OH-covered monoclinic HfO2(-111) (2.3 terminal OH nm⁻², 2.3 bridging OH nm⁻²), band of the antisymmetric Hf-O stretch of O bonded to three Hf and Mo (mixed with the Mo-O stretch of OH bonded to Hf and Mo; the 3rd highest in wavenumber of 3 such; one mode per cell) at the reacting site after the step O-MoF5* + H2O → O-MoF4(OH)* + HF (earlier: MoF6 binds at O-H and loses F as HF), 1.3 nm² cell / r²SCAN+rVV10 (remark: other bonds also changed, which the equation doesn't show; the product may have lower forms; less sure, as it couples to atoms that were held) / contribution of the assigned motion to the band: 27 %
α-cristobalite SiO2(101) with 4.9 single silanols per nm², band of the bend of OH bonded to Si (the higher in wavenumber of 2 such; one mode per cell) at the reacting site after the step Ge-O-H* + Hf(NMe2)4 → Ge-O-Hf(NMe2)3* + HNMe2 (earlier: GeCl4 binds at O-H and loses Cl as HCl, then H2O replaces the grafted group's Cl with OH, releasing HCl (three times)), 1.6 nm² cell / r²SCAN+rVV10 (remark: the product may have lower forms) / contribution of the assigned motion to the band: 68 %
Mo(110)-(2×1)-O with O in threefold hollows at half-monolayer coverage, band of the rock of CH3 bonded to N (mixed with the antisymmetric N-C stretch of CH3 bonded to N; the 3rd highest in wavenumber of 4 such; 2 modes per cell) at the reacting site after the step SiMe3(NMe2) → SiMe3* + NMe2*, 1.1 nm² cell / r²SCAN+rVV10 (remark: the product may have lower forms) / contribution of the assigned motion to the band: 71 %
NH2/H-terminated Si(100)-(2×1) (one of each per dimer, all NH2 on the same side of the dimer row), band of the rock of CH3 bonded to Si (mixed with the antisymmetric Si-C stretch of CH3 bonded to Si; the 2nd highest in wavenumber of 3 such; 2 modes per cell) at the reacting site after the step N-H* + SiMe3(NMe2) → N-SiMe3* + HNMe2, 1.2 nm² cell / r²SCAN+rVV10 (remark: the product may have lower forms) / contribution of the assigned motion to the band: 68 %
InGaZnO4 (amorphous, surface OH: 6.9 nm⁻²), band of the skeletal bend at C bonded to three C and N (mixed with the skeletal bend at SiH2 bonded to N and O; the 3rd highest in wavenumber of 3 such; one mode per cell) at the reacting site before the step O-H* + O-SiH2(NHtBu)* → (O)2SiH2* + tBuNH2 (earlier: SiH2(NHtBu)2 binds at O-H and loses NHtBu as tBuNH2), 1.2 nm² cell / r²SCAN+rVV10 (remark: one small patch, and a learned potential made the glass) / contribution of the assigned motion to the band: 28 %
pristine Ir(111) slab, band of the bend of CH bonded to two C and Co (mixed with the C-C stretch of CH bonded to two C and Co; the highest in wavenumber of 6 such; 2 modes per cell) at the reacting site after the step CoCp(CO)2 → Co(C5H5)(CO)* + CO*, 1.0 nm² cell / r²SCAN+rVV10 (remark: the product may have lower forms) / contribution of the assigned motion to the band: 57 %
bare beta-Si3N4 (0001), band of the umbrella of CH3 bonded to N (mixed with the antisymmetric deformation of CH3 bonded to N; one mode per cell) at the reacting site after the step SiMe3(NMe2) → SiMe3* + NMe2*, 1.5 nm² cell / r²SCAN+rVV10 (remark: the product may have lower forms) / contribution of the assigned motion to the band: 56 %